Computed values

HSE06 gives orthorhombic BaH₂Te₂Ti (Pmm2, no. 25) a calculated electronic band gap of 0.68 eV.